Calculated properties

Formula  Space group  Theory  Polycrystalline longitudinal elastic wave velocity v_l [km/s]  Transverse wave speed c_T in a polycrystalline solid [km/s]  Debye temperature from elastic constants [K]
Sr3SnS  Pm-3m, #221  LDA  4.291  2.540  259.7
Ca8Pt  Fm-3m, #225  PBEsol  3.711  2.051  203.2